1. CoTi2S4 (C2/m, monoclinic), double counting: following, bands: r2scan, kelvin: 600: r2SCAN+DMFT at 600 K magnetic ions' share of the states at the poorer edge of the gap by DMFT, taken as 0 if there is no gap or a wide band sets it 0.00 %